{"compound": "SrMgZr7O16", "space_group": "P1", "method": "LDA", "mass density [g/cc]": 5.54, "energy above the convex hull of competing phases [meV/atom]": 70}
{"compound": "zircon-type ScVO4", "space_group": "I4_1/amd", "system": "Mg(Sc) center", "method": "the study of a defect (r2SCAN, along one configuration coordinate)", "full width at half-maximum (FWHM) of the defect-related PL band at 300 K [eV]": 0.54, "Huang–Rhys parameter S of the defect center": 9.5}
{"compound": "Ca2PtO4", "space_group": "Cmmm", "method": "HSE06", "computed energy gap [eV]": 3.1}
{"compound": "Nd3GeTe2", "space_group": "Fddd", "method": "r2SCAN+rVV10", "V/N [A^3/atom]": 31}
{"compound": "Pd2PtBi", "space_group": "Pmma", "method": "r2SCAN", "mass density [g/cc]": 14.67, "energy above the convex hull of competing phases [meV/atom]": 36, "cohesion energy [eV/atom]": 4.21, "Fermi-level density of states [per eV per atom]": 0.39}
{"compound": "Y2IrTe", "space_group": "R-3m", "method": "r2SCAN+rVV10", "modulus of elasticity in shear [GPa]": 37, "modulus of elasticity [GPa]": 95}
{"compound": "perovskite BiInO3", "space_group": "Pna2_1", "method": "HSE06", "net spin moment [μB/atom]": 0.0}
{"compound": "Li2SrMg10", "space_group": "Fmmm", "method": "r2SCAN", "E_form [eV/atom]": 0.0}
{"compound": "CuGaTeSe", "space_group": "I2_12_12_1", "system": "neutral V(Te) center, Te-rich", "method": "r2SCAN+rVV10", "formation energy [eV]": 2.5}
{"compound": "TaAlGe", "space_group": "Fdd2", "system": "(010) surface", "method": "r2SCAN", "E_surf [J/m²]": 2.1}
{"compound": "LaPd3Se4", "space_group": "Pm-3n", "method": "r2SCAN+rVV10", "V/N [A^3/atom]": 22}
{"compound": "Sr7CaTi6Ir2O24", "space_group": "P2", "method": "HSE06", "largest atomic magnetic moment [Bohr magnetons]": 0.46, "J_s [T]": 0.00, "energy of the lowest non-ferromagnetic order relative to the ferromagnetic state [meV per magnetic atom]": -21}
{"compound": "K2SnAs2", "space_group": "Ibam", "method": "r2SCAN+rVV10", "mass density [g/cc]": 3.47, "energy above the convex hull of competing phases [meV/atom]": 14, "cohesion energy [eV/atom]": 2.82}
{"compound": "SrCa6O(PO4)4", "space_group": "R-3m", "system": "(01-12) surface", "method": "r2SCAN", "E_surf [J/m²]": 0.9}
{"compound": "Cs4InI5(130) surface", "space_group": "I4", "method": "r2SCAN+rVV10", "CO adsorption energy with the functional used in this calculation [eV]": -0.188, "intramolecular bond distance in adsorbed CO [Å]": 1.127}
{"compound": "AlSe", "space_group": "R-3m", "system": "(0001) surface", "method": "r2SCAN+rVV10", "semilocal EA [eV]": 4.05, "VBM depth below vacuum (semi-local functional) [eV]": 5.43}
{"compound": "BaLu2Te4", "space_group": "Pnma", "method": "the Wannier-Mott model (on r2SCAN's masses and permittivity)", "remark": "by the Wannier-Mott model", "computed exciton binding energy E_b accounted for in the optical band gap [eV]": 0.05}
{"compound": "Ti2Mn4Al3", "space_group": "I4/mmm", "system": "(001) surface", "method": "r2SCAN", "E_surf [J/m²]": 1.4}
{"compound": "FeZrF6", "space_group": "R-3", "method": "r2SCAN+rVV10", "modulus of elasticity in shear [GPa]": 19, "modulus of elasticity [GPa]": 43}
{"compound": "ferroelectric LiNbO3", "space_group": "R3c", "system": "neutral V(Nb) center", "method": "r2SCAN", "total magnetic moment difference (cell with one vacancy minus perfect cell) [Bohr magnetons]": 1}
{"compound": "PtTe(0001) surface", "space_group": "R-3m", "method": "rev-vdW-DF2", "electron work function [eV]": 4.8}
{"compound": "MgFe2Sb2O9", "space_group": "Pnma", "method": "r2SCAN+U", "E_form [eV/atom]": -1.6}
{"compound": "defect chalcopyrite CdAl2Te4", "space_group": "I-4", "method": "TASK", "computed energy gap [eV]": 3.0}
{"compound": "Cr4Al", "space_group": "I4/m", "method": "r2SCAN", "E_form [eV/atom]": -0.1}
{"compound": "Ca2Pd6Sb(01-15) surface", "space_group": "R-3m", "method": "r2SCAN", "electron work function [eV]": 4.0}
{"compound": "Ba3Bi2O8", "space_group": "R-3m", "method": "r2SCAN", "E_form [eV/atom]": -1.9}
{"compound": "B1 SrO", "system": "Lu(Sr) center", "method": "a hydrogen-like model (on r2SCAN's band mass)", "remark": "a hydrogen-like estimate", "E_C − E_D (HSE06) [eV]": 0.02, "HSE06-calculated depth ΔE of the deepest defect level from the closer of E_c and E_v [eV]": 0.02}
{"compound": "W2N3(021) surface", "space_group": "Cm", "method": "r2SCAN+rVV10", "E_surf [J/m²]": 2.9}
{"compound": "SnP2Se6", "space_group": "R3", "method": "HSE06", "computed energy gap [eV]": 1.3}
{"compound": "La3Ga5O12(100) surface", "space_group": "Ia-3d", "method": "r2SCAN", "remark": "may be polar", "E_surf [J/m²]": 1.7}
{"compound": "Ba2Cu3VS6", "space_group": "C2/c", "method": "HSE06", "computed smallest direct gap [eV]": 1.65, "computed E_gap with SO coupling [eV]": 1.55}
{"compound": "Ga2Te3(010) surface", "space_group": "Cc", "method": "r2SCAN", "remark": "on (010), C next to Ga, H to Te", "r2SCAN energy of CH4 fragments coadsorbed on neighboring sites [eV]": 0.95}